DFT results

Within r²SCAN, Dy3Tl5 (space group Cmcm) is found to have a reflectance (λ = 450 nm) of 57 %, a reflectance (λ = 550 nm) of 59 %, a reflectance (λ = 633 nm) of 62 % and a reflectance (λ = 650 nm) of 62 %.